Computed values

Within rSCAN, GaBP$_2$ in P3m1, No. 156 (+0.5% biaxial strain in the (0001) plane) is found to have a theoretical band gap of 0.6 eV. Within WC, Fe3Mn6GeSi2 in P-3m1 is found to have a theoretical band gap of 0.0 eV.